PBEsol run on CsSrInI6 (cesium strontium indium iodide) (#149) finished: bulk modulus B = 8 GPa